1. YIr₃ (No. 166), r2SCAN-optimized geometry: r²SCAN ballistic-limit conductance per cross-sectional area, current crossing the (0001) plane 0.526 ×10¹⁵ S/m², ballistic-limit conductance per cross-sectional area, current crossing the (10-10) plane 0.487 ×10¹⁵ S/m², ballistic-limit conductance per cross-sectional area, current crossing the (11-20) plane 0.487 ×10¹⁵ S/m², ballistic-limit conductance per cross-sectional area, current crossing the (10-11) plane 0.491 ×10¹⁵ S/m²
2. ReSi (rhenium monosilicide) (No. 198), r2SCAN-optimized geometry: LAK ballistic-limit conductance per cross-sectional area, current crossing the (001) plane 0.582 ×10¹⁵ S/m², ballistic-limit conductance per cross-sectional area, current crossing the (110) plane 0.560 ×10¹⁵ S/m², ballistic-limit conductance per cross-sectional area, current crossing the (111) plane 0.577 ×10¹⁵ S/m²
3. YZnSn (No. 194), r2SCAN-optimized geometry: r²SCAN ballistic-limit conductance per cross-sectional area, current crossing the (0001) plane 0.0937 ×10¹⁵ S/m², ballistic-limit conductance per cross-sectional area, current crossing the (10-10) plane 0.147 ×10¹⁵ S/m², ballistic-limit conductance per cross-sectional area, current crossing the (11-20) plane 0.147 ×10¹⁵ S/m², ballistic-limit conductance per cross-sectional area, current crossing the (10-11) plane 0.146 ×10¹⁵ S/m²
4. Lu₇Te (No. 63), r2SCAN-relaxed structure, a < b < c: GGA-PBEsol (remark: a lower, magnetic state may exist) ballistic-limit conductance per cross-sectional area, current crossing the (111) plane 0.405 ×10¹⁵ S/m²
5. MgZn2-type ZrRe₂, r2SCAN-optimized geometry: GGA-PBEsol ballistic-limit conductance per cross-sectional area, current crossing the (0001) plane 0.655 ×10¹⁵ S/m², ballistic-limit conductance per cross-sectional area, current crossing the (10-10) plane 0.620 ×10¹⁵ S/m², ballistic-limit conductance per cross-sectional area, current crossing the (11-20) plane 0.626 ×10¹⁵ S/m², ballistic-limit conductance per cross-sectional area, current crossing the (10-11) plane 0.651 ×10¹⁵ S/m²
6. LuCuSn (No. 194), r2SCAN-optimized geometry: GGA-PBEsol ballistic-limit conductance per cross-sectional area, current crossing the (0001) plane 0.233 ×10¹⁵ S/m², ballistic-limit conductance per cross-sectional area, current crossing the (10-10) plane 0.366 ×10¹⁵ S/m², ballistic-limit conductance per cross-sectional area, current crossing the (11-20) plane 0.377 ×10¹⁵ S/m², ballistic-limit conductance per cross-sectional area, current crossing the (10-11) plane 0.361 ×10¹⁵ S/m²
7. HfSb (No. 63), r2SCAN-relaxed structure, a < b < c: LAK ballistic-limit conductance per cross-sectional area, current crossing the (111) plane 0.285 ×10¹⁵ S/m²
8. BaNb₇O₉ (No. 123), r2SCAN-optimized geometry: GGA-PBEsol ballistic-limit conductance per cross-sectional area, current crossing the (001) plane 0.169 ×10¹⁵ S/m², ballistic-limit conductance per cross-sectional area, current crossing the (100) plane 0.397 ×10¹⁵ S/m², ballistic-limit conductance per cross-sectional area, current crossing the (110) plane 0.376 ×10¹⁵ S/m², ballistic-limit conductance per cross-sectional area, current crossing the (101) plane 0.379 ×10¹⁵ S/m², ballistic-limit conductance per cross-sectional area, current crossing the (111) plane 0.372 ×10¹⁵ S/m²
9. CrB-type vanadium monoboride, after r2SCAN structural relaxation, unit cell with c < a < b: LAK ballistic-limit conductance per cross-sectional area, current crossing the (111) plane 0.533 ×10¹⁵ S/m²
10. BaNi₂Al₉ (No. 191), r2SCAN-optimized geometry: HSE06 ballistic-limit conductance per cross-sectional area, current crossing the (0001) plane 0.414 ×10¹⁵ S/m², ballistic-limit conductance per cross-sectional area, current crossing the (10-10) plane 0.358 ×10¹⁵ S/m², ballistic-limit conductance per cross-sectional area, current crossing the (11-20) plane 0.358 ×10¹⁵ S/m², ballistic-limit conductance per cross-sectional area, current crossing the (10-11) plane 0.405 ×10¹⁵ S/m²
11. IrGe (No. 62), r2SCAN-optimized geometry with lattice parameters b < a < c: r2SCAN with spin–orbit coupling ballistic-limit conductance per cross-sectional area, current crossing the (111) plane 0.704 ×10¹⁵ S/m²
12. LaRh₂P₂ (No. 129), r2SCAN-optimized geometry: LAK ballistic-limit conductance per cross-sectional area, current crossing the (001) plane 0.259 ×10¹⁵ S/m², ballistic-limit conductance per cross-sectional area, current crossing the (100) plane 0.452 ×10¹⁵ S/m², ballistic-limit conductance per cross-sectional area, current crossing the (110) plane 0.440 ×10¹⁵ S/m², ballistic-limit conductance per cross-sectional area, current crossing the (101) plane 0.430 ×10¹⁵ S/m², ballistic-limit conductance per cross-sectional area, current crossing the (111) plane 0.425 ×10¹⁵ S/m²
13. MgNiGe (No. 62): TASK (remark: not checked against measurements) ballistic-limit conductance per cross-sectional area, current crossing the (001) plane 0.496 ×10¹⁵ S/m², ballistic-limit conductance per cross-sectional area, current crossing the (100) plane 0.381 ×10¹⁵ S/m², ballistic-limit conductance per cross-sectional area, current crossing the (010) plane 0.668 ×10¹⁵ S/m², ballistic-limit conductance per cross-sectional area, current crossing the (110) plane 0.601 ×10¹⁵ S/m², ballistic-limit conductance per cross-sectional area, current crossing the (101) plane 0.456 ×10¹⁵ S/m², ballistic-limit conductance per cross-sectional area, current crossing the (011) plane 0.648 ×10¹⁵ S/m²
14. alpha-tungsten monoboride, r2SCAN-optimized geometry: GGA-PBEsol ballistic-limit conductance per cross-sectional area, current crossing the (001) plane 0.575 ×10¹⁵ S/m², ballistic-limit conductance per cross-sectional area, current crossing the (100) plane 0.782 ×10¹⁵ S/m², ballistic-limit conductance per cross-sectional area, current crossing the (110) plane 0.752 ×10¹⁵ S/m², ballistic-limit conductance per cross-sectional area, current crossing the (101) plane 0.778 ×10¹⁵ S/m², ballistic-limit conductance per cross-sectional area, current crossing the (111) plane 0.751 ×10¹⁵ S/m²
15. orthorhombic Y₃Ge₅, r²SCAN meta-GGA geometry, axes labelled b, c, a from longest to shortest: r2SCAN with spin–orbit coupling ballistic-limit conductance per cross-sectional area, current crossing the (111) plane 0.220 ×10¹⁵ S/m²
16. Sc2Pd (Fd-3m), r2SCAN structure: r²SCAN (remark: it has a gap, or nearly one, in some functional, so may be no metal) ballistic-limit conductance per cross-sectional area, current crossing the (001) plane 0.118 ×10¹⁵ S/m², ballistic-limit conductance per cross-sectional area, current crossing the (110) plane 0.117 ×10¹⁵ S/m², ballistic-limit conductance per cross-sectional area, current crossing the (111) plane 0.119 ×10¹⁵ S/m²